HSE06 + spin-orbit coupling gives valence-band holes in Bi₂Sb₂S₃ (space group R3̄m, no. 166) a Seebeck coefficient α for a doping density of 1e+18/cm³ at 300 K of 384 μV K⁻¹, a Seebeck coefficient α for a doping density of 1e+19/cm³ at 300 K of 240 μV K⁻¹, a Seebeck coefficient α for a doping density of 1e+20/cm³ at 300 K of 102 μV K⁻¹ and a Seebeck coefficient α for a doping density of 1e+21/cm³ at 300 K of 20 μV K⁻¹.
r²SCAN + spin-orbit coupling predicts that n-type conduction in TiCu₄Se₄ (space group I4̄2m, no. 121) (remark: The undoped crystal's own electrons and holes change the coefficient by 10 μV/K or more up to 10¹⁸ per cm³ at 900 K, and the second set's often at heavier doping and lower temperature too. Those values hang on the gap, and on giving electrons and holes the same relaxation time. r2SCAN usually makes a gap too narrow. HSE06 gives these bands a gap of 2.05 eV) has a Seebeck coefficient α for a doping density of 1e+18/cm³ at 300 K of -616 μV K⁻¹, a Seebeck coefficient α for a doping density of 1e+19/cm³ at 300 K of -419 μV K⁻¹, a Seebeck coefficient α for a doping density of 1e+20/cm³ at 300 K of -228 μV K⁻¹ and a Seebeck coefficient α for a doping density of 1e+21/cm³ at 300 K of -77 μV K⁻¹.
r²SCAN predicts that BaZnSe₂O₈ (space group R3̄, no. 148) (at 300 K) has a 50% thermal conductivity accumulation frequency of 50 cm^-1 and a 90% thermal conductivity accumulation frequency of 157 cm^-1.
r²SCAN gives BaPd3Zn2 (space group P6/mmm) an electron-phonon resistivity at 300 K of 10 uOhm cm.
r²SCAN+U predicts that ordered Sr₁.₅Ca₀.₅MnO₄ (space group P4mm, no. 99) (at 300 K) has a lattice thermal conductivity of 4.4 W m-1 K-1, a phonon thermal conductivity of the isotopically pure crystal of 4.4 W m-1 K-1, a lattice thermal conductivity at a grain size of 100 nm of 3.5 W m-1 K-1, a lattice thermal diffusivity αL of 1.6 mm²/s, a CV per unit volume of 2.67 MJ/(m³ K) and a heat-capacity-weighted anharmonic linewidth (% of frequency) of 4.8.
r²SCAN+rVV10 gives GaZn₂CuTe₄ (space group I4̄2m, no. 121) (at 300 K) a 50% thermal conductivity accumulation frequency of 34 cm^-1 and a 90% thermal conductivity accumulation frequency of 74 cm^-1.
r²SCAN predicts that NbP₂S₈ (space group P4̄n2, no. 118) has an isochoric specific heat capacity (298 K) of 0.557 J/(g K).
HSE06 + spin-orbit coupling gives Sr₃Si₂P₄ (space group C2/c, no. 15) an intrinsic conductivity per unit relaxation time (σ/τ) at T = 900 K of 0.00063 ×10¹⁸ per Ω m s.
r²SCAN gives ordered PbZr₀.₂₅Ti₀.₇₅O₃ (space group I4mm, no. 107) a maximum longitudinal piezoelectric stress coefficient of 4.89 C/m², a maximum longitudinal piezoelectric strain coefficient of 121 pC/N, a maximum piezoelectric strain constant in shear of 108 pC/N, an absolute value of the hydrostatic piezoelectric charge coefficient of 73.3 pC/N, a maximum longitudinal piezoelectric voltage coefficient g33* of 244 mV m/N and a highest thickness coupling coefficient k_t² of 50.4 %.
r²SCAN predicts that Ti₂CuO₅ (space group C2/c, no. 15) (at 300 K) has a lattice thermal conductivity along the a axis within a single 100 nm grain of 3.9 W m-1 K-1, a κL along b in a single 100 nm grain of 3.9 W m-1 K-1 and a c-axis lattice thermal conductivity of a single 100 nm grain of 5.5 W m-1 K-1.
PBEsol + spin-orbit coupling gives AuRhMg₂ (space group P4/mmm, no. 123) an energy below which phonons contribute half of the electrical resistivity at 77 K of 8.6 meV.
r²SCAN + spin-orbit coupling predicts that n-type conduction in ordered AgSn₀.₅Si₀.₅Te₂ (space group Fmm2, no. 42) (remark: The undoped crystal's own electrons and holes change the coefficient by 10 μV/K or more up to 10¹⁸ per cm³ at 600 K and up to 10¹⁹ at 900 K, and the second set's often at heavier doping and lower temperature too. Those values hang on the gap, and on giving electrons and holes the same relaxation time. r2SCAN usually makes a gap too narrow. HSE06 gives these bands a gap of 0.70 eV) has a Seebeck coefficient α for a doping density of 1e+18/cm³ at 300 K of -306 μV K⁻¹, a Seebeck coefficient α for a doping density of 1e+19/cm³ at 300 K of -133 μV K⁻¹, a Seebeck coefficient α for a doping density of 1e+20/cm³ at 300 K of -46 μV K⁻¹ and a Seebeck coefficient α for a doping density of 1e+21/cm³ at 300 K of -65 μV K⁻¹.